[SevenNet-l3i5 (machine-learned potential)] VPd7 (I4/mmm): energy of formation = -0.16 eV per atom
[r²SCAN+rVV10] C8H20AsLiO4 (C2/c), at 3 GPa: largest spin moment on one atom = 0.759 μB
[HSE] Cs3RhCl6 (R-3) (remark: doubtful): hole mass (harmonic mean over directions) = 6.017 m_e
[HSE] Ti4TaCrB4 (P3m1): net moment = 0.31 μB per atom